Calculated properties

According to LDA, Ni$_{4}$GeSi$_{3}$ (R3) (remark: doubtful: it includes the strain energy of another functional's geometry) has an E$_{f}$ of -0.39 eV per atom. At the r²SCAN level, MnFe$_{3}$ (R$\bar{3}$m) (remark: doubtful: it includes the strain energy of another functional's geometry) shows an E$_{f}$ of 0.21 eV per atom.